formula & symmetry & functional & result & measured \\
\hline
GaAl4N2Sb3 & #119 & r2SCAN & density 4.872 g/cm³; mean distance to the nearest neighbour 2.229 Å; lattice constant a 3.688 Å; lattice constant c 28.61 Å; mean distance from the Sb site to its 4 nearest neighbours 2.630 Å & - \\
ordered Si0.5Ge0.5N & #31 & r2SCAN & density 3.939 g/cm³; mean distance to the nearest neighbour 1.751 Å; lattice constant a 2.965 Å; lattice constant b 4.923 Å; lattice constant c 7.436 Å; mean distance from Si to its 3 nearest neighbours 1.729 Å & - \\
ZrF4 & #43 & PBEsol & density 3.629 g/cm³; mean distance to the nearest neighbour 1.966 Å; lattice constant a 9.545 Å; lattice constant b 10.59 Å; mean distance from the Zr site to its 6 nearest neighbours 2.036 Å & ZrF4 (C2/c): density 4.5 g/cm³ \\
Hg2Cd2SeTe3 & #38 & r2SCAN & density 6.682 g/cm³; mean distance to the nearest neighbour 2.755 Å; lattice constant a 4.584 Å; lattice constant b 9.164 Å; lattice constant c 12.87 Å; mean distance from the Hg site to its 4 nearest neighbours 2.808 Å & - \\